| Formula | Symmetry | Case | Functional | Remark | Energy barrier [eV] |
|---|---|---|---|---|---|
| Ta | Im-3m | impurity-diffusion jump of one silver atom into a neighboring tantalum vacancy, 2.86 Å jump with fractional vector 0.5, 0.5, 0.5 | r²SCAN | not checked against measurements | 0.97 |